First-principles data

At the HSE06 level, Pb₂HgS₂Se (P-3m1, #164) shows an average volume per atom of 25 A^3/atom.

At the r2SCAN level, CdHgSeTe (R3m) (+3% biaxial strain in the (0001) plane) shows a frequency of the lowest Γ-point optical mode (negative values denote imaginary frequencies) of 19.41 cm^-1.

At the HISS level, the Ir-Cu-Al compound IrCuAl₂ (Fm-3m, #225) shows a frequency of the lowest Γ-point optical mode (negative values denote imaginary frequencies) of 121.6 cm^-1.

At the HSE06 level, Ge2Pb5C (Pmm2) (remark: doubtful: it relaxed to a cell whose proportions differ from the given one's by over 8%) shows a DOS within ~0.2 eV of EF of 0.296 states/eV per atom, an isotropic shear modulus μ (Hill approximation) of 12.67 GPa, an isotropic Young's modulus in the Voigt–Reuss–Hill (VRH) scheme of 33.93 GPa, a Poisson's ratio (Voigt–Reuss–Hill average) of 0.339, a polycrystalline longitudinal elastic wave velocity vl of 2.406 km s⁻¹ and a speed of sound (shear waves, polycrystal) of 1.187 km s⁻¹.

At the rSCAN level, sodium silver selenide (NaAgSe) (F-43m, #216) shows an E_f of -0.7 eV/atom.

At the HSE06 level, indium gallium aluminum antimonide (InGaAl₂Sb₄) (P-4m2, #115) shows a computed Eg of 1.1 eV.

At the WC level, scandium(III) sulfide (C2/m, #12) shows an average volume per atom of 21 A^3/atom.

According to PET-OMat-S (machine-learned potential), mercury zinc telluride (HgZn₂Te₃) (C2, #5) has a bulk modulus B0 of 34 GPa.

According to PBEsol, lithium cobalt germanide (LiCo₂Ge) (Fm-3m, #225) has a bulk modulus B0 of 174 GPa.

At the MACE-MPA-0 (machine-learned potential) level, Ta₃NbAs₄O₄ (P1, #1) (remark: without LO-TO splitting) shows a highest phonon wavenumber at q = 0 (without LO–TO splitting) of 516 cm^-1.

At the PBEsol level, Ga₂SiS (I-42d, #122) shows a frequency of the lowest Γ-point optical mode (negative values denote imaginary frequencies) of 77.82 cm^-1, a direction-averaged optical dielectric constant of 12.07 and a n∞ (orientational average) of 3.474.

According to vdW-DF-C09, the Ti-Mo-Ru compound TiMo₃Ru₄ (P-6m2, #187) has a DOS within ~0.2 eV of EF of 1.095 states/eV per atom.

At the LDA level, cadmium aluminum indium oxide (CdAlInO₄) (Imma, #74) shows an electron effective mass m* of 0.23 m0.

According to PBEsol, the Ag-Cu-Ga compound AgCu₃Ga₂ (P3m1, #156) (in the unit cell of AgCu₃Al₂) has an intrinsic resistivity at 300 K of 7 μΩ cm.

According to WC, PdNi2Zn3 (P4/mmm) has a computed Eg of 0.0 eV.

According to HSE06, ScLaPt2Al2 (P-3m1) (at 8 GPa) has a frequency of the lowest Γ-point optical mode (negative values denote imaginary frequencies) of 80.04 cm^-1.